Task: estimate the hybrid DFT (HSE06) result for a Si vacancy near the interface of SiO2 on the polar faces of 4H-SiC (3.2 Å into the 4H-SiC from interface 1, the Si face, (0001), of 4H-SiC against SiO2, at a site bonded to 4 C) (remark: one site in one model; one charge is only metastable; this method missed its lab check).
Answer: vertical transition level for charge -3 to -4 above the VBM of 4H-SiC 3.65 eV, energy gained by relaxing the defect in charge state -4 from the geometry of charge state -3 0.40 eV, vertical transition level for charge -4 to -3 above the VBM of 4H-SiC 2.89 eV, energy gained by relaxing the defect in charge state -3 from the geometry of charge state -4 0.36 eV and configuration-coordinate difference ΔQ between the -3 and -4 charge states 0.8 amu^½ Å